r2SCAN run on RhZn15 (P312, no. 149), neutral missing zinc atom (site 2 of 5), 48-atom supercell finished: density of states within about 0.4 eV of the Fermi level = 0.250 states/eV per atom
GFN1-xTB (tight binding) run on NbWS3Se (P3m1), neutral S vacancy (site 1 of 6), 48-atom cell (remark: doubtful: it relaxed to a cell whose proportions differ from the given one's by over 8%) finished: density of states within about 0.4 eV of the Fermi level = 0.532 states/eV per atom
r²SCAN+SOC run on Ti3Mo2Si3C8 (P3m1, no. 156), gallium-for-silicon substitution (site 1 of 3), 16.7% Ga substitution finished: density of states within about 0.4 eV of the Fermi level = 0.321 states/eV per atom
r²SCAN+SOC run on MgAu6Zn5 (C2/m, no. 12), neutral missing zinc atom (site 2 of 3), 24-atom supercell (remark: doubtful) finished: density of states within about 0.4 eV of the Fermi level = 0.242 states/eV per atom